Calculated properties

r²SCAN+rVV10 predicts that the etch step (*O)2SiF2 + H2O(g) + H2O(g) → (*O)SiF2(OH) + *OH + H2O(g) (H2O breaking the Si-O back bond, with a second H2O as the proton's relay) on geminal-silanol-terminated α-quartz SiO₂(0001) (9.7 OH nm⁻²) (1.44 nm² cell) has an energy of the highest occupied state of the initial slab, referenced to vacuum of -8.17 eV, a vacuum-referenced lowest unoccupied eigenvalue of the slab prior to the step of -1.95 eV and a Δμ_z per cell (TS − initial surface, z pointing out of the surface) of 0.35 e Å. rev-vdW-DF2 gives the band of the symmetric C-H stretch of CH3 bonded to N (4 modes per cell) at the reacting site after the step N-H* + Hf(NMe2)4 → N-Hf(NMe2)3* + HNMe2 on (0001) face of beta-Si₃N₄ carrying 6.0 NH₂ sites and 6.0 NH sites per nm² (1.5 nm² cell) (remark: not checked against measurements; the product may have lower forms) an infrared intensity per cell for polarization perpendicular to the surface of 41 km/mol. rev-vdW-DF2 predicts that the reaction CF* → C* + F* on Ir(211) has a length of the breaking C-F bond in the transition state of 1.88 Å, an imaginary frequency of the transition state (magnitude, rigid slab) of 311 cm⁻¹, a q_ads(TS), net Bader charge of -0.84 e and a ZPE(TS) − ZPE(reactant state) of -0.07 eV. r²SCAN ΔSCF on r²SCAN+rVV10 geometries gives a C atom (in C5H9N2, which has no bond to the surface; bonded to H and 2 N) of reacted 1,3-dimethylimidazol-2-ylidene (turned into C5H9N2 (with H from the slab, with no bond to the surface)) on OH/H-terminated Si(100)-(2×1) (one of each per dimer, all OH on the same side of the dimer row) (coverage 0.85 per nm²) (remark: other products may be lower; less sure, as electrons probably drifted into a level that the hole pulls down) a C 1s core-level binding energy (CLBE, from the surface's pre-adsorption vacuum level, aligned to one measured peak) of 291.92 eV. ωB97X-D3(BJ) predicts that MoO₂Br₂ + HI → MoO₂BrI + HBr (gas-phase protonolysis) has a ΔS_rxn at 298 K and 1 bar of 5.1 J/(mol K) and a change in zero-point energy on reaction of 1.3 kJ/mol. r²SCAN on r²SCAN+rVV10 geometries predicts that an O atom (in OH; bonded to H, and to 3 Ru of the surface) of the adsorbed product of the step H2O → OH* + H* (H2O dissociates at a bond to H) on adsorbate-free Ru(0001) (coverage 0.99 per nm²) (remark: the product may have lower forms) has a net Bader charge of the oxygen atom in the ground state of -1.20 e, a QTAIM charge of O in the presence of the core hole, including the hole's charge of -0.84 e and a Bader electrons gained by the adsorbate upon core-hole creation (overestimates the charge transfer) of 0.50. harmonic transition-state theory on r²SCAN+rVV10//rev-vdW-DF2 gives the reaction Al(Me-amd)(C2H5)* → Al(C2H5)* + Me-amd* on Al-terminated θ-CuAl2(001) (Me-amd: N,N'-dimethylacetamidinate) (remark: the same calculation in rev-vdW-DF2 missed its lab check on barriers; the saddle has no imaginary mode on a rigid slab; DFT didn't follow the whole path) a log10(k_f/s⁻¹) at 200 °C of 4.2, a log10(k_f/s⁻¹) at 300 °C of 5.8, a log10(k_f/s⁻¹) at 400 °C of 6.9 and a log10 of the reverse rate constant in s⁻¹ at 300 °C, per site at unit coverages of 5.4. HISS predicts that Si_Ga+H near the a-SiO₂/a-InGaZnO₄ interface (model 2) (4.2 Å into the amorphous InGaZnO4 from interface 1) (remark: one site in one model; shallow levels aren't counted) has a Fermi-level-independent charge state in the band gap of amorphous InGaZnO₄ of 2 e. PBE0-D3(BJ)//ωB97X-D3(BJ) gives the gas-phase dissociative ionization e⁻ + SiF2(NH3) → SiF(NH3) + F⁺ + 2 e⁻ (remark: not checked against measurements) a thermodynamic threshold energy at 0 K of 23.68 eV. hybrid DFT (HSE06) predicts that substitutional Pt on the Ga site (Pt_Ga) in indium gallium zinc oxide InGaZnO₄ (P2/m) (Ga and Zn ordered in rows, charge +2, spin 1/2, about C1 symmetry, nucleus: In with 6 O at 2.13 to 2.25 Å, 3.68 Å from the atom with the most spin) (remark: the isotropic part lacks core polarization) has an A(¹¹⁵In) principal value (smallest in magnitude) of -3.42 MHz, a principal ¹¹⁵In hyperfine coupling constant of intermediate magnitude of -4.17 MHz and a largest-magnitude principal component of the indium-115 hyperfine interaction of -4.39 MHz. DFT (LDA) predicts that Y:Hf₀.₅Zr₀.₅O₂ in the antipolar Pbca phase, 6.25 cation% Y, with compensating V_O on 1.56% of O sites (clamped to the polar phase's (111) plane at +3% biaxial strain, in its own lowest orientation, one quasi-random Hf15Zr15Y2O63 cell) (remark: not checked against measurements) has a smallest of the three pseudocubic lattice parameters of 5.059 Å, an intermediate pseudocubic lattice constant of 5.099 Å and a longest cell edge in the pseudocubic setting of 5.253 Å. transition-state theory on r²SCAN+rVV10 predicts that the reaction Ta(NMe2)5 → Ta(NMe2)4* + NMe2* (Ta(NMe2)5 = pentakis(dimethylamido)tantalum) at a full inhibitor layer of acetic acid (bound by AcOH → C2H3O2* + ½ H2; 7.4 per nm²) on bare W(110) (1.48 nm² cell, gas at 10 Pa) (remark: not checked against measurements; a surface atom is drawn up, over an unknown barrier; from a constrained structure, not a true saddle; the inhibitors move aside, over an unknown barrier; with estimated vibrations) has an Arrhenius activation energy E_a with the adsorbed state as initial state, T = 250 °C of 7.49 eV, a log10 of the forward prefactor in s⁻¹ at 250 °C, with the adsorbed state as the initial state of 9.6, a log10(k/s⁻¹) from the adsorbed state at 250 °C of -62.6 and a base-10 logarithm of the reactive sticking coefficient, 250 °C of -77.1. r²SCAN+rVV10 gives a short-circuited Ru(0001)/Hf₀.₅Zr₀.₅O₂(111)/Ru(0001) capacitor with a polar Pca2_1 film (6 cation planes thick, ordered alloy, hcp Ru strained to fit the film, abrupt single-domain model, polarization counted from cubic fluorite, with Y in place of all the outermost cations and 1/2 O removed for each outermost cation at its top interface, polarized away from the top interface) (remark: not checked against measurements) a film-center-to-bulk ratio of out-of-plane polarization of 84 %. DFT (r2SCAN) gives a +2 charged peroxide defect (self-trapped holes) in amorphous indium gallium zinc oxide (In:Ga:Zn = 4:1:1) (on atoms within a few Å of an O site at the top of the valence band, originally bonded to Zn at 1.98 Å, In at 2.05 Å, In at 2.13 Å) (remark: a learned potential made the glass; not checked against measurements, and a related check on crystals missed; one site in one model) a (2+/0) defect level below the bottom of the conduction band of 1.10 eV and a (2+/0) defect level above the top of the valence band of 0.12 eV. PBE0-D3(BJ)/SMD//B3LYP-D4 with no outer waters predicts that the complexation of aqueous Ti(OH)₄(H₂O)₂ by C₆H₉N₃O₂ to form Ti(C₆H₈N₃O₂)(OH)₃ plus 3 H₂O (ligand, in any protonation state: L-histidinate) (remark: not checked against measurements, and ωB97M-V/SMD's mean absolute error on binding constants is 8.1 log units) has a logarithm of the equilibrium constant (log_10 K) at 25 °C of 13.6. CCSD(T)//ωB97X-D3(BJ) predicts that the gas-phase dissociative ionization e⁻ + Ru(EtCp) → Ru⁺ + EtCp + 2 e⁻ (remark: not checked against measurements; a large triples correction; an atom's spin-orbit lowering may be too small) has a thermodynamic threshold energy at 0 K of 10.64 eV. r²SCAN+rVV10 gives Rh adatom on free-standing 1H-MoS₂ monolayer with a MoS_6 vacancy, one Mo removed with all six nearest S (at its deepest site) an out-of-plane distance from the centre plane of the sheet of 0.06 Å, a q_Bader(Rh) of -0.42 e, a Hirshfeld-partitioned spin magnetization on Rh of 0.06 μB, a net magnetic moment (spin) of 1 μB, a shortest Rh-S distance of 2.23 Å and a shortest Rh-Mo distance of 2.40 Å. HSE06 on r²SCAN geometries gives an O atom (bonded to 2 In, 2 Ga and 1 Zn; 4.00 Å from the defect) at interstitial H (charge -1; as a hydroxyl; nearest metals Ga at 2.4 Å, Ga at 2.7 Å, In at 2.7 Å, Ga at 2.8 Å and Ga at 3.1 Å) in amorphous In-Ga-Zn oxide (In:Ga:Zn = 2:1:1) (remark: such values missed their lab check; a learned potential made the glass; the structure isn't a minimum in HSE06; it may ionize in a larger cell; metals trap two of the electrons, and in HSE06 such forms are almost never as stable as charge +1) a NQCC C_Q for ¹⁷O of 3.04 MHz. r²SCAN+rVV10 with HSE06 band edges predicts that substitutional Ge on the As site (Ge_As) in ordered In₀.₇₅Al₀.₂₅As (P4̄3m) (an ordered alloy) (remark: not converged with the cell's size; spin-orbit coupling matters here, and is left out; this method missed its lab check) has a (0/-) defect level above the top of the valence band of 0.18 eV and a (0/-) defect level below the bottom of the conduction band of 0.86 eV. r²SCAN+rVV10//rev-vdW-DF2 predicts that the (331) face of Pt-Al compound PtAl₂ (Fm3̄m) (outer planes as cut: Al/Al/Pt/Al at depths of 0.0/0.7/1.0/1.4 Å) (remark: not checked against measurements; the surface reconstructs far from this termination) has a work function of 4.21 eV. DD-r²SCAN predicts that substitutional P on the O site (P_O) in rocksalt MgO (net spin 1 μB at charge 0 and 0 μB at charge -1) has a total mass-weighted distortion ΔQ (0/-1) of 1.33 amu^½ Å and a largest shift in atomic position between the relaxed 0 and -1 charge states of 0.08 Å. RPA+rSE@PBEsol//r²SCAN+rVV10 gives SiCl₄ on clean Si₀.₅Ge₀.₅(100)-p(2×2) with buckled dimers (coverage 0.82 per nm², intact) (remark: not checked against measurements; one random arrangement of the alloy; at best metastable, as a reacted form is lower in r2SCAN+rVV10) an adsorption energy E_ads (negative = exothermic) of -0.44 eV. r²SCAN+rVV10 gives the etch step *GaF + HF(g) → *GaF-F + H (on 1 N) (HF splitting its H-F bond; once the site has reacted with 1 HF) on bare GaN(10-10) (0.99 nm² cell) a calculated initial thin-slab band gap including surface states of 1.98 eV. DFT (r2SCAN) gives an NbOI2-type monolayer of NbOI2 (in a form with no polar shift, on the polar form's lattice) (remark: not checked against measurements) a ΔE relative to the polar phase of 45.67 meV per 8-atom cell. r²SCAN+rVV10 gives iPrOH adsorbed on bare InP(110) (coverage 0.68 per nm², intact) a sum of the net atomic Bader charges over the adsorbate of 0.00 e and a vacuum-level change caused by the adsorbate of -0.55 eV. harmonic transition-state theory on RPBE//rev-vdW-DF2 gives the elementary step SiHCl₃* → SiCl₃* + H* on the Si termination of C54-TiSi₂(111) at 8.8 nm⁻² Si precoverage (1.36 nm² cell) a log10 of the reverse rate constant in s⁻¹ at 300 °C, per site at unit coverages of -1.4 and a log₁₀ of the surface reaction probability per collision from the gas phase at 300 °C of -16.0. DFT (r2SCAN) gives a Si dangling bond (backed by one Ge, one O and one Si) near the interface of HfO2/SiO2 on Si0.5Ge0.5(001) strained to Si (0.6 Å into the Si0.5Ge0.5 from interface 1, the upper (001) face of Si0.5Ge0.5 against SiO2) (remark: one site in one model; one charge is only metastable; the same calculation in HSE06 failed its lab check on Si and SiC) a +1/0 CTL relative to the Si₀.₅Ge₀.₅ VBM of -0.26 eV and a 0/-1 CTL relative to the Si₀.₅Ge₀.₅ VBM of 0.60 eV. r²SCAN on r²SCAN+rVV10 geometries gives a slab model of the monoclinic HfO₂ (101) surface (P21/c, free-standing, 3 cation layers) (bare) (remark: not checked against measurements; the film left that phase as it relaxed, and what it became depends on the search) a surface excess energy per unit area relative to the parent crystal, averaged over both sides of 1.576 J/m², an E_rel (reference: bulk monoclinic P21/c) of 1338.4 meV per cation and an absolute vacuum-level difference between the two surfaces of 0.00 eV. RPBE//rev-vdW-DF2 predicts that the elementary step CHNH* → CH* + NH* on Si-terminated PtSi(011) (b < a < c setting) (remark: not checked against measurements; the surface itself rearranges) has a reaction energy E_rxn, non-interacting separate adsorbates of 0.86 eV. DFT-PBEsol predicts that the antipolar Pbca polymorph of Hf₀.₅Zr₀.₅O₂ co-substituted with gadolinium (3.12% of metal sites) and scandium (3.12% of metal sites) and compensated by oxygen vacancies (1.56% of oxygen sites) (stress-free, one quasi-random Hf15Zr15GdScO63 cell) (remark: not checked against measurements) has a relative energy (polar Pca2_1 phase = 0) of -11.5 meV per formula unit. binary-encounter-Bethe (BEB) theory on Hartree-Fock orbitals with an ωB97M-V threshold predicts that gaseous IF3 (name: iodine trifluoride) (remark: not checked against measurements) has a 100 eV total electron ionisation (EI) cross-section of 6.58 Å², a 200 eV total electron ionisation (EI) cross-section of 5.87 Å², a 500 eV total electron ionisation (EI) cross-section of 3.79 Å² and a 1000 eV total electron ionisation (EI) cross-section of 2.39 Å². harmonic transition-state theory on rev-vdW-DF2 gives the reaction SiFI3* → SiFI2* + I* on Si-terminated TaSi2(10-12) (remark: this method missed its lab check on barriers) a log10(k_f/s⁻¹) at 200 °C of 11.3, a log10(k_f/s⁻¹) at 300 °C of 11.6, a log10(k_f/s⁻¹) at 400 °C of 11.7 and a log₁₀ of the surface reaction probability per collision from the gas phase at 300 °C of -0.6.